Computed values

compound	space group	case	functional	average volume per atom [Å3/atom]
Mg6Zn3HgS2Te8	Cm	-1% biaxial strain in the (100) plane	DFT-r2SCAN	29.8